Simulation summary

According to DFT (r2SCAN), DyCo2Si2 (I4/mmm) has a wavelength (dip in reflectance) of 490 nm and a reflectance (dip in reflectance) of 38 %.
At the DFT (r2SCAN) level, Tm2Au (Pnma) shows a resistivity times mean free path along worst axis of 30.1 ×10⁻¹⁶ Ω m².
According to DFT (r2SCAN), ordered Ta0.5Nb0.5Fe (Fm-3m) has an interband ε2 (3 eV) of 21 and an interband ε2 (5 eV) of 14.
At the DFT (r2SCAN) level, Y2PdGe3 (P6/mmm) shows a volume of 20.6 Å³ per atom.